First-principles data

orthorhombic uranium tantalum oxide UTaO5 (P2221, no. 17) by r2SCAN+U shifted to the HSE06 gap → onset of direct absorption at 1 per μm 3.69 eV, theoretical onset above band gap 0.51 eV, onset of direct absorption at 10 per μm 4.58 eV, direct absorption at 589 nm 0.00 per μm, efficiency of an ideal solar cell 0.5 μm thick by direct absorption 0.6 %
orthorhombic cesium gold fluoride CsAuF4 (Immm, no. 71) by r2SCAN meta-GGA → energy of formation -1.97 eV per atom
tetragonal calcium platinum phosphide Ca2Pt4P3 (I-4m2, no. 119) by r2SCAN meta-GGA → nearest neighbours (Pt–P) 2.28 Å, nearest neighbours (Ca–P) 3.08 Å
monoclinic La3Au4Ga2 intermetallic (C2/m, no. 12) by r2SCAN meta-GGA → reflectance (450 nm) 45 %, reflectance (550 nm) 54 %, reflectance (633 nm) 60 %, reflectance (650 nm) 61 %
rhombohedral lutetium niobium chloride LuNb6Cl18 (R-3, no. 148) by r2SCAN+rVV10 → electrons per atom (filled shells, Lu 5d) 1.7, electrons per atom (filled shells, Lu 4f) 14, band centre from the valence band top (filled shells, Lu 4f) -5.06 eV, electrons per atom (filled shells, Nb 4d) 3.8, band centre from the valence band top (filled shells, Nb 4d) -3.33 eV, electrons per atom (filled shells, Cl 3p) 5.3
cubic barium zinc arsenide BaZn3As3 (Pm-3n, no. 223) by r2SCAN meta-GGA → plasma frequency 3.57 eV, rms Fermi velocity 9.06 ×10⁵ m/s, resistivity times mean free path 35.1 ×10⁻¹⁶ Ω m²
tetragonal Zr3MoRh2 intermetallic (P4/mmm, no. 123) by r2SCAN meta-GGA → plasma frequency 4.29 eV, rms Fermi velocity 4.43 ×10⁵ m/s, resistivity times mean free path 12.9 ×10⁻¹⁶ Ω m², lowest plasma frequency 3.81 eV, highest plasma frequency 4.50 eV, resistivity times mean free path along best axis 11.2 ×10⁻¹⁶ Ω m²
orthorhombic potassium lithium bismuth antimonide K2Li4BiSb (Pmm2, no. 25) by r2SCAN+rVV10 → nearest neighbours (Li–Li) 2.79 Å, nearest neighbours (Li–Sb) 2.79 Å, nearest neighbours (Li–Bi) 2.85 Å, nearest neighbours (K–Li) 3.48 Å
PrTmS3 (P21/m) by r2SCAN meta-GGA → electron density of states mass 0.44 m_e, effective density of conduction states at 300 K 7.4e+18 per cm³, distance to the next conduction band 0.21 eV, hole mass 0.80 m_e, hole density of states mass 0.83 m_e, effective density of valence states at 300 K 1.9e+19 per cm³
tetragonal silver copper antimonide Ag2CuSb (P4/mmm, no. 123) by r2SCAN meta-GGA → wavelength (dip in reflectance) 690 nm, reflectance (dip in reflectance) 48 %
rhombohedral tantalum sulfide TaS2 (R-3m, no. 166) by r2SCAN+rVV10 → permittivity at 633 nm (ε1) -1.5, permittivity at 633 nm (ε2) 7.9
rhombohedral bismuth magnesium manganese oxide BiMgMn2O6 (R3, no. 146) by r2SCAN+U → volume 10.9 Å³ per atom
CeTiGe (P4/nmm) by r2SCAN meta-GGA → quadrupole coupling size (Ge) 10.2 MHz, highest NQR line (Ge) 1.71 MHz
triclinic barium silver gallium fluoride BaAg2GaF8 (P-1, no. 2) by r2SCAN meta-GGA → hole mass (at 28° from [101]) 7.1 m_e, hole mass (at 4° from [10−1]) 19 m_e, hole mass (at 13° from the normal to the ac plane) 25 m_e
orthorhombic V11Ir intermetallic (Immm, no. 71) by r2SCAN meta-GGA → theoretical band gap with spin-orbit coupling 0.00 eV
orthorhombic LaAg intermetallic (Pnma, no. 62) by r2SCAN meta-GGA → interband ε2 (3 eV) 6.7, interband ε2 (5 eV) 3.5
triclinic C10H24Mn2O14 (P-1, no. 2) by r2SCAN+rVV10 shifted to the HSE06 gap → onset of direct absorption at 1 per μm 5.24 eV, theoretical onset above band gap 0.03 eV, onset of direct absorption at 10 per μm 5.86 eV, direct absorption at 589 nm 0.00 per μm, efficiency of an ideal solar cell 0.5 μm thick by direct absorption 0.0 %
rhombohedral Ca3Ag8Zn intermetallic (R3m, no. 160) by r2SCAN meta-GGA → interband ε2 (3 eV) 4.1, interband ε2 (5 eV) 3.5
tetragonal niobium iridium antimonide Nb4Ir5Sb5 (I-4, no. 82) by r2SCAN meta-GGA → field gradient Vzz (Nb) -0.97 ×10²¹ V/m², field gradient's asymmetry (Nb) 0.53, quadrupole coupling size (Nb) 7.52 MHz, highest NQR line (Nb) 1.22 MHz
tetragonal Ta4W intermetallic (I4/m, no. 87) by r2SCAN meta-GGA → interband ε2 (0.5 eV) 67, interband ε2 (0.75 eV) 59, interband ε2 (1 eV) 28, interband ε2 (1.25 eV) 15, interband ε2 (1.5 eV) 12, interband ε2 (2 eV) 13
Y5Ir4Si10 (P4/mbm) by r2SCAN meta-GGA → states at the Fermi level 0.36 per eV per atom
triclinic C12H9NO4 (P-1, no. 2) by r2SCAN+rVV10 → electron density of states mass 9.8 m_e, effective density of conduction states at 300 K 7.7e+20 per cm³, distance to the next conduction band 0.16 eV, hole mass 24 m_e, hole density of states mass 16 m_e, effective density of valence states at 300 K 1.6e+21 per cm³
CaIrZn3 (P4/nmm) by r2SCAN meta-GGA → bulk modulus 74 GPa
tetragonal Fe2NiPd9 intermetallic (P4/mmm, no. 123) by r2SCAN meta-GGA → log moment slope with log volume 0.24, hydrostatic bulk modulus 175 GPa
Li4Ba3Bi4 (Immm) by r2SCAN+rVV10 → nearest neighbours (Li–Li) 3.00 Å, nearest neighbours (Bi–Bi) 3.01 Å, nearest neighbours (Li–Bi) 3.02 Å, nearest neighbours (Ba–Bi) 3.49 Å, nearest neighbours (Li–Ba) 3.57 Å
C5H9NO2 (P212121) by r2SCAN+rVV10 → mean electron mass 5.00 electron masses
tetragonal CoNi4Pd3 intermetallic (I4/mmm, no. 139) by r2SCAN meta-GGA → reflectance (450 nm) 67 %, reflectance (550 nm) 71 %, reflectance (633 nm) 73 %, reflectance (650 nm) 74 %
cubic francium rubidium yttrium chloride Fr2RbYCl6 (Fm-3m, no. 225) by HSE06 hybrid DFT → theoretical least direct gap 6.21 eV, theoretical band gap with spin-orbit coupling 6.19 eV, theoretical least direct gap with spin-orbit coupling 6.19 eV
BaEuMgAs2 (Cmc21) by r2SCAN+rVV10 → states at the Fermi level 0.11 per eV per atom
orthorhombic LiGe3P3 (Pmc21, no. 26) by HSE06 hybrid DFT → theoretical least direct gap 1.85 eV, theoretical band gap with spin-orbit coupling 1.48 eV
tetragonal NiPdTeO6 (P42nm, no. 102) by r2SCAN+U → gap slope with pressure 23.4 meV/GPa, theoretical gap slope with log volume -4.71 eV, theoretical least direct gap slope with log volume -4.71 eV, log moment slope with log volume 0.08, hydrostatic bulk modulus 201 GPa
Zn3(AsO4)2·8H2O (C2/m) by r2SCAN+rVV10 → bulk modulus 51 GPa